MACE-MPA-0 (machine-learned potential) gives PdNbSe in P2_13 a lowest zone-center optical phonon frequency (negative if imaginary) of 51.45 cm^-1.
DFT-PBEsol gives Pb3FeNb2O9 in P-3m1 a lowest zone-center optical phonon frequency (negative if imaginary) of -78.53 cm^-1.
PET-MAD-S 1.6 (machine-learned potential) gives Mg2Pt2Ga in Immm a lowest zone-center optical phonon frequency (negative if imaginary) of 90.53 cm^-1.
MACE-MPA-0 (machine-learned potential) predicts that NbCr4Al3 in P4/mmm has a lowest zone-center optical phonon frequency (negative if imaginary) of 107.7 cm^-1.